crystal  symmetry  case  theory  remark  result
wurtzite AlN  P63mc  vacancy of N next to interstitial H, charge -2, Cs symmetry, local vibrational mode: the 2nd highest of 3  r2SCAN  -  harmonic wavenumber ν̃ 1451 cm^-1; harmonic wavenumber with deuterium substituted for the hydrogen atom of the defect 1059 cm^-1
amorphous 1:2:1 indium-gallium-zinc oxide  -  Ga atom (bonded to 4 O; 3.40 Å from the defect) at interstitial H (charge +1; as a hydroxyl; nearest metals Ga at 2.5 Å, Zn at 2.5 Å, Zn at 2.6 Å, In at 2.8 Å and Ga at 3.0 Å)  LAK on r2SCAN geometries  such values missed their lab check; a learned potential made the glass  C_Q (e²qQ/h) of ⁷¹Ga 14.7 MHz
aqueous-phase [Ba(C$_2$H$_3$O$_2$)(OH)(H$_2$O)$_4$]  -  roughly capped trigonal prismatic, singlet, ligand bound by 2 carboxyl O; ligand, in any protonation state: acetate  ωB97M-V/SMD//B3LYP-D4 with no outer waters  -  Ba charge in Knizia's intrinsic atomic orbital scheme 1.85 e; ligand IAO charge, acetate -0.94 e; mean net charge per inner-sphere water molecule in the intrinsic atomic orbital basis -0.05 e; intrinsic atomic orbital (IAO) charge of the hydroxo ligand -0.72 e; intrinsic atomic orbital (IAO) charge of the most positive hydrogen 0.426 e
pristine rutile TiO$_2$(110)  -  surface O atom (bonded to 2 Ti, and to Hf of the adsorbate; level with the adsorbate-free surface's top heavy atom; one of 2 alike) beside reacted Hf(NMe2)4 (split into C6H18HfN3 (on O and Ti) and C2H6N (on Ti)), 0.87 nm⁻² coverage  PBEsol ΔSCF on r2SCAN+rVV10 geometries  its lab check passed, but had no case like this; other products may be lower  E$_B$(O 1s) (adsorbate-free surface E$_{vac}$ = 0, calibrated to one experimental line) 535.95 eV; O 1s chemical shift referenced to the substrate's own O 1s line -0.16 eV
gaseous Si(CF3)Cl2  -  name: dichloro(trifluoromethyl)silicon  binary-encounter-Bethe (BEB) theory on G0W0 levels//ωB97X-D3(BJ)  this method missed its lab check  peak electron-impact total ionization cross section (TICS) 13.9 Å²
a-GaZnO (Ga:Zn = 2:1)  -  O atom (neighbours Ga at 1.84 Å (which has 4 O), Ga at 1.95 Å (3 O), Zn at 2.03 Å (4 O), Zn at 2.38 Å (5 O); 3.26 Å from the defect) at an O vacancy (charge 0; the missing O was bonded to 2 Ga and 1 Zn; nearest metals Ga at 1.5 Å, Ga at 1.5 Å, Zn at 2.3 Å, Ga at 2.9 Å and Ga at 3.3 Å)  r2SCAN with half a core hole  such values missed their lab check; a learned potential made the glass  E$_{onset}$(with defect) − E$_{onset}$(without defect) for the same atom's O K-edge absorption -0.57 eV; O K-edge absorption centroid shift relative to the same atom without the defect 0.01 eV
amorphous In-Ga-Zn oxide (In:Ga:Zn = 1:3:6)  -  H on metal at an O vacancy holding one H (charge +1)  LAK on r2SCAN geometries  such values missed their lab check, which had only other elements; a learned potential made the glass; some sites include a lasting rearrangement of the glass  absolute ²H quadrupole coupling constant C_Q, averaged over 24 sites 0.062 MHz; lowest absolute value of C_Q(²H) across 24 sites 0.027 MHz; highest absolute value of C_Q(²H) across 24 sites 0.093 MHz; ²H C_Q magnitude std. dev. (1σ, 24 sites) 0.018 MHz; mean magnitude of the nuclear quadrupole coupling constant C_Q of ²H over the 10 sites bonded to 1 Ga and 1 Zn 0.067 MHz; mean magnitude of the nuclear quadrupole coupling constant C_Q of ²H over the 7 sites bonded to 2 Zn 0.062 MHz
saddle point for the gas-phase TaH$_2$I$_3$ + SiH$_4$ → TaH$_3$I$_2$ + SiH$_3$I ligand-exchange reaction  -  singlet reaction channel  ωB97X-D3(BJ)  -  magnitude of the imaginary wavenumber 221 cm^-1; Ta···Si separation in the additional bonding contact between the reactants 2.73 angstrom; Mayer bond order (MBO) of the additional Ta–Si bond linking the reactants 0.40; Ta···H separation in the additional bonding contact between the reactants 2.24 angstrom; Mayer bond order (MBO) of the additional Ta–H bond linking the reactants 0.18; Hirshfeld charge of the first reactant fragment -0.05 e
(2×1) Si$_{0.5}$Ge$_{0.5}$(100) with one hydrogen atom chemisorbed on each atom of the surface dimers  -  etch step (*Ge)(*Si)(*SiH)GeH + H2O(g) → (*Ge)(*Si)GeH(OH) + *SiH2 (H2O breaking the Ge-Si dimer bond), at the Ge initially bonded to H (1.54 Å), Si (2.40 Å), Si (2.46 Å) and Ge (2.44 Å), breaking its 2.46 Å bond, 1.22 nm² cell  transition-state theory on rev-vdW-DF2//r2SCAN+rVV10  r2SCAN+rVV10 missed its lab check on barriers; one random arrangement of the alloy  log₁₀ of the barrier-crossing rate (s⁻¹ per free site) from the gas phase at 25 °C and 1 Torr -16.8; log₁₀ of the barrier-crossing rate (s⁻¹ per free site) from the gas phase at 250 °C and 1 Torr -8.3; log₁₀ of the barrier-crossing rate (s⁻¹ per free site) from the gas phase at 600 °C and 1 Torr -3.6; log10 of the rate constant in s⁻¹ for reaction from the adsorbed state at 25 °C -10.5; log10 of the rate constant in s⁻¹ for reaction from the adsorbed state at 250 °C -0.9
monoclinic HfO$_2$  -  complex of La at the Hf position and Zr at the Hf position, charge 0, spin 1/2, about C1 symmetry, nucleus: Hf with 7 O at 2.02 to 2.46 Å, 2.04 Å from the atom with the most spin  DD-PBE0 on HSE06 geometries  -  site spin magnetisation (Voronoi-cell integration) -0.014 electrons
Mg_1 on Pt(111)  -  -  PBEsol  the same calculation in r2SCAN+rVV10 missed its lab check on metal adatoms  E$_b$ of the adatom relative to the free atom (negative = bound) -3.260 eV
corundum (Al$_2$O$_3$)  -  Li at the Al position, net magnetization 1 μB (q = +1), 0 μB (q = 0)  HISS  such values missed their lab check  FWHM at 0 K of the luminescence from electron capture by a centre of charge +1 0.84 eV
N-adsorbed Ag(111) (θ = 10.4 N/nm², initially adsorbate-free surface)  -  0.86 nm² surface cell  rev-vdW-DF2//r2SCAN+rVV10  a rebuilt layer, which a real surface needn't reach; r2SCAN+rVV10 missed its lab check on level shifts  work function 6.09 eV; change in work function from the unmodified surface 1.35 eV
Li/Ta co-substituted wurtzite AlN with cation-site fractions of 8.33% Li and 8.33% Ta  -  zero external stress, random alloy modelled by one Al$_{40}$Li$_4$Ta$_4$N$_{48}$ SQS  HSE06 on r2SCAN+rVV10 geometries  this method missed its lab check  computed VBM–CBM gap (counting any defect levels) 1.87 eV
AsGa  -  complex of Sn at the Ga position and the Ga vacancy, net magnetization 1 μB (q = -1), 0 μB (q = -2)  HISS  -  mass-weighted displacement ΔQ between charge states -1 and -2 3.80 amu^½ Å; largest shift in atomic position between the relaxed -1 and -2 charge states 0.30 angstrom
amorphous HfO2 on monolayer MoS2  -  Hf atom (bonded to 5 O at 1.94 to 2.55 Å and 1 S at 2.92 Å; 2.0 Å from the defect's centre; 1.4 Å into the amorphous HfO2 from the interface) at an O dangling bond (backed by two Hf) (charge -1; 1.2 Å into the amorphous HfO2 from the interface) in a stack  HSE06 on HSE06+D3(BJ) geometries  one small model of the interface  IAO-derived net atomic charge q(Hf) in the ground state 1.44 e
CHOH(ads) → COH(ads) + H(ads) on C54-TiSi$_2$(131) (Si/Ti termination, a < b < c)  -  -  harmonic transition-state theory on optB88-vdW//rev-vdW-DF2  the same calculation in rev-vdW-DF2 missed its lab check on barriers  log10 of the forward rate constant in s⁻¹ at 200 °C 4.4; log10 of the forward rate constant in s⁻¹ at 300 °C 6.0; log10 of the forward rate constant in s⁻¹ at 400 °C 7.0; log10 k$_b$ (s⁻¹ per site, unit coverages) at 300 °C 8.1
[Ti(C$_6$H$_4$O$_2$)(H$_2$O)$_4$]⁺ in aqueous solution  -  octahedral, doublet, ligand bound by 2 phenolic O; ligand, in any protonation state: catecholate  ωB97M-V/SMD//B3LYP-D4 with no outer waters  -  HOMO eigenvalue -7.693 eV; E$_{LUMO}$ (possibly a diffuse state) 0.450 eV; implicit-solvent free energy of solvation -431.3 kJ mol⁻¹; μ about the COM 20.47 D
amorphous 3:1:1 indium-gallium-zinc oxide  -  O atom (bonded to 1 In and 3 Ga; 2.41 Å from the defect) at an O vacancy (charge +2; the missing O was bonded to 1 In and 2 Ga; nearest metals Ga at 2.1 Å, Ga at 2.2 Å, In at 2.8 Å, In at 3.4 Å and In at 3.5 Å)  r2SCAN  such values missed their lab check; a learned potential made the glass  ¹⁷O C_Q -3.30 MHz; quadrupolar asymmetry parameter η$_Q$ 0.61
amorphous In2O3  -  In atom (bonded to 6 O at 2.08 to 2.48 Å), defect-free, quenched sample 5  r2SCAN  such values missed their lab check, which had only other elements; a learned potential made the glass  C_Q(¹¹⁵In) 218 MHz; quadrupolar asymmetry parameter η$_Q$ 0.77
MoC  P-6m2  Rh migration by the vacancy mechanism, on C's site, paired with a vacancy of C  PBEsol on r2SCAN geometries  not checked against measurements; an upper bound; activation energies built on it missed their lab check  activation energy for migration within the (001) plane 2.87 eV; upper bound on the migration barrier for three-dimensional diffusion 4.61 eV; highest transition-state energy among the impurity hops, referenced to the ground-state impurity–vacancy complex 1.15 eV
cubic CaO  Fm$\bar{3}$m  under (111)[11$\bar{2}$] shear, all other stress components relaxed  r2SCAN  this method missed its lab check; in r2SCAN an instability sets in before the peak  ideal shear strength (ISS) taken as the first peak in true stress 22.3 GPa; τ$_{ideal}$/G 0.267
splitting of surface-bound CH$_3$CH(CH$_3$)N into surface-bound CH$_3$C(CH$_3$)N and one hydrogen adatom on the nickel/silicon-terminated (010) face of NiSi (b the shortest axis, c the longest)  -  -  rev-vdW-DF2  not checked against measurements  ΔE$_{rxn}$ (species adsorbed separately) 0.19 eV
outward diffusion of B at the Co/Si-terminated CoSi2(110) surface  -  1.2 B atoms/nm², from its most stable site up to 2.15 Å deep to that on the surface  BEEF-vdW + harmonic transition-state theory on rescaled rev-vdW-DF2 geometries and vibrations  not checked against measurements; a host atom moved far off its site  rate constant at 200 °C expressed as log₁₀(k/s⁻¹) 9.2; rate constant at 300 °C expressed as log₁₀(k/s⁻¹) 9.9; rate constant at 400 °C expressed as log₁₀(k/s⁻¹) 10.3